Relaxed structures from a DFT study of interstitial Ar in MgZnO2 (Pmc21)

They can include metastable forms and reference structures, such as a clean host or a free molecule. Learned potentials proposed many of the starting structures, and made any amorphous part.

A periodic cell (ArMg16O32Zn16, charge +2), relaxed in HSE06:
65
Lattice="-6.5291 5.614 5.1527 -6.5291 5.614 -5.1527 -6.5291 -5.614 5.1527" pbc="T T T"
Mg -6.452 4.566 -2.571
Mg -9.71 4.691 -2.614
O -4.847 3.616 -1.988
O -8.13 3.727 -1.998
O -9.791 6.536 -1.961
Mg -9.721 0.953 -0.137
Zn -11.353 3.873 -0.076
Mg -13.028 0.926 -0.008
Mg -6.447 0.936 -0.029
Mg -3.221 0.961 -0.028
Zn -4.831 3.742 -0.002
Zn -8.106 3.818 -0.049
Mg -13.005 6.582 -0.007
Mg -9.711 6.588 0.003
Zn -11.446 9.334 -0.038
O -11.353 1.896 0.437
O -8.109 1.87 0.512
O -4.85 1.854 0.587
O -13.008 4.704 0.588
O -9.726 4.712 0.611
O -6.464 4.679 0.623
O -11.36 7.477 0.59
O -13.009 10.31 0.623
Mg -9.762 -1.529 2.296
Zn -11.579 2.244 2.254
Zn -7.628 2.172 2.326
Mg -6.492 -0.93 2.544
Zn -14.869 1.969 2.451
Mg -13.04 4.706 2.547
Zn -4.828 1.84 2.554
Mg -9.706 4.701 2.571
Mg -6.436 4.721 2.573
Zn -11.394 7.364 2.562
Zn -14.537 7.527 2.622
Mg -16.295 4.559 2.677
O -16.282 6.529 2.986
O -8.096 -1.877 3.144
O -4.839 -1.769 3.137
O -6.482 0.929 3.171
O -14.61 3.743 3.154
O -4.893 3.709 3.163
O -11.374 3.841 3.16
O -8.076 3.798 3.159
O -13.012 6.506 3.189
O -9.721 6.546 3.17
O -13.649 0.699 3.329
O -12.181 0.739 3.273
Ar -9.557 0.806 3.36
Zn -8.123 -1.831 5.126
Zn -14.566 3.728 5.118
Mg -12.991 0.956 5.22
Zn -8.11 3.74 5.165
Zn -11.358 3.757 5.177
O -16.276 4.693 5.626
O -8.106 -3.731 5.692
O -12.999 4.707 5.74
O -9.725 4.708 5.722
O -9.746 -0.97 5.849
O -14.638 1.9 5.797
O -11.41 1.921 5.839
O -8.085 1.874 5.778
Mg -9.765 0.956 5.993
Zn -14.595 1.825 7.76
Zn -11.472 1.989 7.824
O -12.989 0.92 8.361

A periodic cell (ArMg16O32Zn16, charge +1, net moment 1 μB), relaxed in HSE06 with forces of up to 0.13 eV/Å left:
65
Lattice="-6.5291 5.614 5.1527 -6.5291 5.614 -5.1527 -6.5291 -5.614 5.1527" pbc="T T T"
Mg -6.486 4.672 -2.549
O -4.838 3.763 -1.996
O -8.15 3.855 -1.969
O -9.807 6.528 -1.956
Mg -9.744 0.939 -0.05
Mg -6.415 0.883 -0.019
Mg -3.243 0.926 0.002
Zn -11.418 3.85 -0.005
Zn -8.132 3.855 -0.015
Mg -9.775 6.557 0.014
Zn -11.543 9.257 -0.027
Zn -4.815 3.742 0.053
O -8.04 1.896 0.325
O -11.47 1.89 0.402
O -4.853 1.839 0.586
O -13.099 4.695 0.561
O -9.782 4.69 0.648
O -6.474 4.686 0.609
O -11.42 7.423 0.612
O -13.063 10.28 0.637
O -10.057 1.003 1.952
Mg -9.843 -1.111 2.193
Zn -8.002 2.012 2.254
Zn -11.65 1.992 2.441
Mg -13.051 4.663 2.533
Mg -6.576 -0.943 2.611
Mg -3.266 -0.938 2.552
Zn -14.704 1.814 2.573
Zn -4.908 1.816 2.557
Mg -9.793 4.644 2.617
Mg -6.543 4.649 2.57
Zn -11.381 7.469 2.597
Zn -14.507 7.583 2.835
Mg -16.319 4.477 2.962
O -8.247 -1.856 3.121
O -16.319 6.542 3.115
O -4.911 -1.79 3.185
O -13.039 0.918 3.205
O -6.609 0.95 3.152
O -14.57 3.662 3.174
O -11.434 3.743 3.177
O -8.172 3.694 3.17
O -5.005 3.66 3.183
O -12.965 6.481 3.197
O -9.779 6.506 3.195
Ar -9.307 0.58 4.062
Mg -6.581 -4.732 5.147
Zn -14.53 3.636 5.127
Zn -8.228 -1.902 5.198
Mg -12.988 0.939 5.188
Mg -6.562 0.974 5.176
Zn -11.393 3.685 5.182
Zn -8.166 3.677 5.192
O -16.294 4.546 5.363
O -8.153 -3.786 5.747
O -9.78 4.668 5.737
O -14.652 1.799 5.762
O -13.016 4.663 5.801
O -11.413 1.857 5.899
O -8.084 1.903 6.004
O -9.784 -1.062 6.1
Mg -9.764 0.905 6.297
Zn -14.713 1.857 7.74
Zn -11.573 1.95 7.909
O -13.113 0.88 8.358

A periodic cell (ArMg16O32Zn16), relaxed in HSE06 with forces of up to 0.13 eV/Å left:
65
Lattice="-6.5291 5.614 5.1527 -6.5291 5.614 -5.1527 -6.5291 -5.614 5.1527" pbc="T T T"
Mg -6.465 4.687 -2.556
O -4.812 3.773 -2.002
O -8.139 3.897 -1.974
O -9.791 6.542 -1.973
Mg -6.427 0.885 -0.024
Mg -3.264 0.925 -0.011
Mg -9.814 0.986 0.014
Zn -11.455 3.869 -0.025
Zn -8.137 3.882 -0.015
Mg -9.784 6.567 -0.002
Zn -11.563 9.257 -0.014
Zn -4.806 3.745 0.059
O -8.027 1.939 0.235
O -11.574 1.956 0.27
O -4.865 1.837 0.584
O -13.129 4.724 0.567
O -9.798 4.706 0.639
O -6.464 4.703 0.588
O -11.435 7.416 0.605
O -13.076 10.299 0.629
O -9.816 0.923 1.938
Mg -9.797 -1.033 2.202
Zn -8.122 1.919 2.239
Zn -11.452 1.89 2.308
Mg -3.261 -0.927 2.53
Mg -13.021 4.625 2.535
Mg -6.559 4.62 2.548
Mg -6.584 -0.929 2.605
Zn -14.651 1.81 2.575
Zn -4.922 1.818 2.56
Mg -9.793 4.624 2.61
Zn -11.383 7.481 2.589
Zn -14.512 7.589 2.922
Mg -16.323 4.469 3.042
O -8.234 -1.867 3.137
O -11.409 3.671 3.15
O -4.91 -1.747 3.154
O -12.955 0.941 3.172
O -6.619 0.957 3.153
O -14.555 3.657 3.182
O -8.177 3.664 3.156
O -5.026 3.654 3.195
O -16.331 6.54 3.164
O -12.943 6.458 3.192
O -9.786 6.497 3.181
Ar -9.338 0.567 4.221
Mg -6.617 -4.71 5.115
Zn -14.537 3.637 5.132
Zn -8.245 -1.899 5.229
Mg -12.956 0.959 5.167
Mg -6.598 0.994 5.184
Zn -11.395 3.653 5.16
Zn -8.172 3.668 5.182
O -16.313 4.516 5.331
O -8.189 -3.791 5.748
O -14.647 1.788 5.739
O -9.79 4.669 5.712
O -13.017 4.662 5.789
O -11.418 1.865 5.959
O -8.08 1.936 6.077
O -9.803 -1.092 6.179
Mg -9.771 0.91 6.378
Zn -14.723 1.86 7.72
Zn -11.59 1.961 7.995
O -13.149 0.852 8.323

A periodic cell (ArMg16O32Zn16, charge +2), relaxed in DD-RSH-CAM:
65
Lattice="-6.5291 5.614 5.1527 -6.5291 5.614 -5.1527 -6.5291 -5.614 5.1527" pbc="T T T"
Mg -6.452 4.584 -2.577
Mg -9.715 4.69 -2.613
O -4.848 3.626 -1.997
O -8.124 3.739 -2.002
O -9.793 6.53 -1.961
Mg -9.721 0.946 -0.137
Zn -8.106 3.82 -0.052
Zn -11.353 3.871 -0.077
Mg -13.033 0.92 -0.018
Mg -6.443 0.925 -0.034
Mg -3.219 0.952 -0.03
Zn -4.83 3.738 -0.001
Mg -13.012 6.574 -0.008
Mg -9.715 6.583 0
Zn -11.439 9.329 -0.036
O -11.357 1.894 0.43
O -8.103 1.866 0.502
O -4.849 1.847 0.586
O -13.008 4.701 0.591
O -9.727 4.714 0.612
O -6.461 4.674 0.627
O -11.366 7.466 0.584
O -13.006 10.31 0.621
Mg -9.762 -1.497 2.314
Zn -11.575 2.237 2.254
Zn -7.635 2.17 2.322
Mg -6.495 -0.923 2.541
Zn -14.864 1.956 2.466
Mg -13.042 4.713 2.548
Zn -4.826 1.84 2.559
Mg -9.705 4.709 2.569
Mg -6.436 4.728 2.574
Zn -11.393 7.371 2.561
Zn -14.538 7.53 2.628
Mg -16.293 4.56 2.663
O -16.279 6.524 2.983
O -8.099 -1.873 3.143
O -4.846 -1.767 3.135
O -6.482 0.935 3.169
O -14.613 3.744 3.151
O -4.889 3.717 3.16
O -11.375 3.845 3.152
O -8.072 3.801 3.156
O -13.009 6.508 3.19
O -9.722 6.547 3.172
O -13.627 0.705 3.334
O -12.188 0.747 3.27
Ar -9.564 0.829 3.366
Zn -8.121 -1.837 5.132
Zn -14.573 3.722 5.119
Mg -12.987 0.944 5.219
Zn -8.11 3.741 5.169
Zn -11.358 3.755 5.178
O -16.276 4.691 5.641
O -8.106 -3.738 5.699
O -13.001 4.702 5.74
O -9.727 4.707 5.728
O -9.744 -0.964 5.847
O -14.636 1.887 5.791
O -11.409 1.913 5.844
O -8.085 1.87 5.787
Mg -9.762 0.956 6.002
Zn -14.599 1.827 7.755
Zn -11.469 1.984 7.826
O -12.993 0.924 8.359

A periodic cell (ArMg16O32Zn16), relaxed in DD-RSH-CAM with forces of up to 0.16 eV/Å left:
65
Lattice="-6.5291 5.614 5.1527 -6.5291 5.614 -5.1527 -6.5291 -5.614 5.1527" pbc="T T T"
Mg -6.469 4.693 -2.565
O -4.818 3.773 -2.016
O -8.135 3.895 -1.977
O -9.79 6.544 -1.969
Mg -6.426 0.888 -0.028
Mg -3.261 0.917 -0.009
Mg -9.811 0.975 0.02
Zn -11.457 3.861 -0.029
Zn -8.132 3.876 -0.022
Mg -9.785 6.561 -0.003
Zn -11.552 9.26 -0.021
Zn -4.817 3.743 0.063
O -8.025 1.935 0.238
O -11.573 1.947 0.265
O -4.862 1.83 0.582
O -13.12 4.719 0.587
O -9.796 4.704 0.634
O -6.469 4.705 0.602
O -11.436 7.415 0.597
O -13.073 10.3 0.625
O -9.816 0.923 1.933
Mg -9.798 -1.019 2.21
Zn -8.126 1.911 2.245
Zn -11.452 1.888 2.302
Mg -3.261 -0.922 2.543
Mg -6.579 -0.924 2.59
Zn -14.652 1.815 2.575
Zn -4.921 1.822 2.563
Mg -13.022 4.632 2.551
Mg -9.791 4.629 2.601
Mg -6.557 4.628 2.559
Zn -11.383 7.473 2.584
Zn -14.518 7.583 2.921
Mg -16.323 4.477 3.024
O -8.226 -1.864 3.122
O -11.404 3.675 3.145
O -8.178 3.669 3.15
O -4.915 -1.746 3.154
O -12.958 0.938 3.173
O -6.615 0.951 3.156
O -14.563 3.665 3.182
O -5.02 3.662 3.191
O -16.33 6.541 3.152
O -12.943 6.463 3.2
O -9.787 6.493 3.186
Ar -9.335 0.569 4.22
Mg -6.618 -4.711 5.112
Zn -14.55 3.642 5.128
Zn -8.234 -1.893 5.232
Mg -12.961 0.951 5.173
Mg -6.595 0.978 5.193
Zn -11.392 3.658 5.169
Zn -8.172 3.672 5.192
O -16.315 4.517 5.345
O -8.188 -3.792 5.744
O -14.65 1.789 5.733
O -9.789 4.67 5.73
O -13.02 4.666 5.779
O -11.424 1.861 5.967
O -8.081 1.925 6.077
O -9.804 -1.082 6.168
Mg -9.775 0.908 6.372
Zn -14.725 1.853 7.718
Zn -11.585 1.957 8.002
O -13.151 0.857 8.332

A periodic cell (ArMg16O32Zn16, charge +1, net moment 1 μB), relaxed in HSE06 with forces of up to 0.16 eV/Å left:
65
Lattice="-6.5291 5.614 5.1527 -6.5291 5.614 -5.1527 -6.5291 -5.614 5.1527" pbc="T T T"
Mg -6.445 4.684 -2.547
O -4.87 3.676 -1.954
O -8.123 3.842 -1.955
O -9.775 6.509 -1.94
Mg -9.809 0.931 0.04
Mg -6.461 0.881 -0.005
Mg -3.27 0.93 -0.009
Zn -8.144 3.832 -0.006
Zn -11.433 3.861 -0.024
Mg -13.066 6.588 0.048
Mg -9.767 6.558 0.028
Zn -11.531 9.267 -0.043
Zn -4.825 3.737 0.052
O -11.532 1.94 0.33
O -8.103 1.868 0.475
O -4.886 1.831 0.603
O -13.104 4.709 0.579
O -9.782 4.688 0.643
O -6.486 4.682 0.607
O -11.408 7.433 0.626
O -13.045 10.308 0.631
O -10.392 0.627 2.005
Mg -9.862 -1.27 2.216
Zn -7.697 2.125 2.313
Zn -11.706 1.998 2.354
Mg -13.038 4.642 2.544
Mg -6.566 -0.956 2.591
Mg -3.241 -0.946 2.553
Zn -14.705 1.816 2.562
Zn -4.827 1.815 2.57
Mg -9.777 4.622 2.606
Mg -6.509 4.704 2.562
Zn -11.41 7.419 2.608
Zn -14.525 7.575 2.819
Mg -16.308 4.503 2.894
O -8.232 -1.848 3.145
O -16.306 6.542 3.122
O -4.895 -1.768 3.163
O -13.078 0.928 3.214
O -6.5 0.923 3.193
O -14.583 3.67 3.152
O -11.413 3.708 3.165
O -8.121 3.748 3.197
O -4.987 3.675 3.158
O -13.002 6.459 3.218
O -9.779 6.487 3.186
Ar -9.278 0.841 3.922
Mg -6.607 -4.696 5.128
Zn -14.542 3.633 5.106
Zn -8.229 -1.876 5.188
Mg -12.992 0.949 5.185
Zn -11.393 3.678 5.18
Zn -8.141 3.714 5.221
O -16.289 4.517 5.369
O -8.191 -3.769 5.737
O -9.778 4.672 5.735
O -14.653 1.804 5.775
O -13.019 4.657 5.781
O -11.422 1.862 5.905
O -9.79 -1.002 6.03
O -8.066 1.917 5.997
Mg -9.764 0.939 6.248
Zn -14.711 1.859 7.745
Zn -11.543 1.962 7.934
O -13.109 0.906 8.341

A periodic cell (ArMg16O32Zn16, charge +1, net moment 1 μB), relaxed in DD-RSH-CAM with forces of up to 0.19 eV/Å left:
65
Lattice="-6.5291 5.614 5.1527 -6.5291 5.614 -5.1527 -6.5291 -5.614 5.1527" pbc="T T T"
Mg -6.466 4.687 -2.548
O -4.882 3.678 -1.969
O -8.131 3.839 -1.954
O -9.771 6.509 -1.94
Zn -11.523 9.273 -0.051
Mg -9.81 0.928 0.017
Mg -6.456 0.871 -0.004
Mg -3.265 0.923 -0.005
Zn -4.837 3.734 0.046
Zn -11.435 3.849 -0.026
Zn -8.153 3.836 -0.009
Mg -9.771 6.552 0.024
Mg -13.062 6.581 0.052
O -11.53 1.931 0.339
O -8.1 1.867 0.468
O -4.883 1.824 0.599
O -13.098 4.71 0.585
O -9.789 4.688 0.649
O -6.496 4.68 0.616
O -11.409 7.436 0.619
O -13.041 10.311 0.633
O -10.376 0.633 2.014
Mg -9.859 -1.269 2.236
Zn -7.7 2.128 2.31
Zn -11.702 2.001 2.359
Mg -13.05 4.654 2.547
Mg -6.556 -0.944 2.592
Mg -3.246 -0.944 2.557
Zn -14.701 1.819 2.569
Zn -4.821 1.819 2.57
Mg -9.779 4.637 2.61
Mg -6.5 4.714 2.565
Zn -11.413 7.413 2.604
Zn -14.527 7.571 2.817
Mg -16.309 4.507 2.867
O -8.219 -1.863 3.136
O -16.307 6.536 3.107
O -4.897 -1.771 3.161
O -13.07 0.929 3.214
O -6.49 0.935 3.189
O -14.592 3.676 3.152
O -11.42 3.718 3.163
O -4.98 3.681 3.153
O -8.117 3.752 3.186
O -13.002 6.463 3.228
O -9.783 6.493 3.194
Ar -9.237 0.806 3.923
Mg -6.601 -4.696 5.126
Zn -14.562 3.642 5.106
Zn -8.22 -1.879 5.186
Mg -13 0.94 5.188
Zn -11.398 3.68 5.186
Zn -8.142 3.716 5.222
O -16.298 4.523 5.405
O -8.189 -3.774 5.739
O -9.78 4.672 5.742
O -14.658 1.806 5.765
O -13.029 4.655 5.786
O -11.425 1.855 5.91
O -9.793 -0.994 6.015
O -8.066 1.916 6.001
Mg -9.767 0.942 6.244
Zn -14.708 1.844 7.739
Zn -11.54 1.958 7.946
O -13.106 0.907 8.346
